Calculated properties

According to MS-PBEl, Fe2MnPd (#225) (under 20 GPa pressure) has a near-Fermi-level density of states (DOS, window half-width ≈ 0.2 eV) of 1.117 states/eV per atom, a mean Fermi speed of 2.331 10⁵ m/s, a spin polarisation near the Fermi level of -2.89 % and a largest on-site spin moment of 2.636 Bohr magnetons.

At the mBEEF level, Sc5Ag4In (#123) shows a near-Fermi-level density of states (DOS, window half-width ≈ 0.2 eV) of 0.700 states/eV per atom.

At the optB88-vdW level, WC-type tantalum nitride (+2.25% [1-100]/[11-20] shear strain) shows a near-Fermi-level density of states (DOS, window half-width ≈ 0.2 eV) of 0.029 states/eV per atom.

At the HSE03 level, HfVNi4Si4 (#65) shows a near-Fermi-level density of states (DOS, window half-width ≈ 0.2 eV) of 0.328 states/eV per atom.

According to PBEsol, TaMoPt4 (#47) has a near-Fermi-level density of states (DOS, window half-width ≈ 0.2 eV) of 0.577 states/eV per atom.

According to HSE06, Y3RuSn3Ge2 (#189) (under uniaxial strain of -1.5% in the [1-100] direction) has a near-Fermi-level density of states (DOS, window half-width ≈ 0.2 eV) of 0.407 states/eV per atom and a σ (uniaxial, tension positive) of 0.955 GPa.

According to PBEsol, ordered Sn0.6Ge0.1Si0.3 (#160) ((0001) in-plane biaxial strain of +3%) (remark: doubtful: the k-mesh, or the interpolation on it, may be too coarse) has a near-Fermi-level density of states (DOS, window half-width ≈ 0.2 eV) of 0.107 states/eV per atom.

According to GAM, IrCo6 (#166) has a near-Fermi-level density of states (DOS, window half-width ≈ 0.2 eV) of 1.171 states/eV per atom, a spin polarisation near the Fermi level of -69.38 % and a largest on-site spin moment of 1.919 Bohr magnetons.

According to r²SCAN, TaCu2 (Cmcm) has a near-Fermi-level density of states (DOS, window half-width ≈ 0.2 eV) of 0.642 states/eV per atom.

According to r²SCAN, Ti4RhCo3 (#123) (lattice fixed to that of Sc4RhCo3) has a near-Fermi-level density of states (DOS, window half-width ≈ 0.2 eV) of 0.752 states/eV per atom, a spin polarisation near the Fermi level of 58.66 % and a largest on-site spin moment of 1.645 Bohr magnetons.

At the PBEsol level, Ir3Si (#140) (+4.5% biaxial strain parallel to (001), zero out-of-plane strain) shows a near-Fermi-level density of states (DOS, window half-width ≈ 0.2 eV) of 0.806 states/eV per atom, a strain energy per atom of 107.8 meV/atom and an average in-plane stress (σxx + σyy)/2 (tensile > 0) of 24.70 GPa.

According to r²SCAN, Al2O (I41/amd) has a near-Fermi-level density of states (DOS, window half-width ≈ 0.2 eV) of 0.042 states/eV per atom.

According to r2SCAN+SOC, ordered La2Ru2Al0.5Ga0.5 (#5) ((100) in-plane biaxial strain of +2.4%) has a near-Fermi-level density of states (DOS, window half-width ≈ 0.2 eV) of 0.426 states/eV per atom.

At the LDA level, NbRuFeIn (F-43m) (-1.5% biaxial strain in the (001) plane) shows a near-Fermi-level density of states (DOS, window half-width ≈ 0.2 eV) of 0.267 states/eV per atom and a mean Fermi speed of 2.163 10⁵ m/s.

At the LDA level, PtAg7 (#225) shows a near-Fermi-level density of states (DOS, window half-width ≈ 0.2 eV) of 0.240 states/eV per atom.

According to r²SCAN, V7Co (#200) has a near-Fermi-level density of states (DOS, window half-width ≈ 0.2 eV) of 1.116 states/eV per atom.

At the PBEsol level, SrPd5Ge2 (#71) shows a near-Fermi-level density of states (DOS, window half-width ≈ 0.2 eV) of 0.410 states/eV per atom.

According to HSE06, BaPdC2O6 (#166) has a near-Fermi-level density of states (DOS, window half-width ≈ 0.2 eV) of 0.184 states/eV per atom.

According to vdW-DF3-opt1, Rh2In2Sn (#164) has a near-Fermi-level density of states (DOS, window half-width ≈ 0.2 eV) of 0.444 states/eV per atom.

At the vdW-DF-C09 level, Rh4Ir2In2BC (#139) shows a near-Fermi-level density of states (DOS, window half-width ≈ 0.2 eV) of 0.523 states/eV per atom.

According to PBEsol, Ti3TaC2N2 (R-3m) (+0.75% biaxial strain in the (10-10) plane) has a near-Fermi-level density of states (DOS, window half-width ≈ 0.2 eV) of 0.352 states/eV per atom, a strain energy per atom of 2.093 meV/atom and an average in-plane stress (σxx + σyy)/2 (tensile > 0) of 4.596 GPa.

At the r²SCAN level, TaNbCN (#166) (under uniaxial strain of +3.6% in the [0001] direction) shows a near-Fermi-level density of states (DOS, window half-width ≈ 0.2 eV) of 0.266 states/eV per atom, a strain energy per atom of 17.64 meV/atom and a σ (uniaxial, tension positive) of 14.39 GPa.

According to LDA, PdO2F (#20) has a near-Fermi-level density of states (DOS, window half-width ≈ 0.2 eV) of 0.484 states/eV per atom.

According to LDA, Ru2Al3 (#139) (-1.5% biaxial strain parallel to (001), zero out-of-plane strain) has a near-Fermi-level density of states (DOS, window half-width ≈ 0.2 eV) of 0.276 states/eV per atom.